DFT results

compound	space group	case	theory	remark	RPBE activation energy for N2 dissociation from the gas phase [eV]
NbMo5	Cmmm	(001) surface plane	RPBE	on the NbMo2 side of (001)	0.00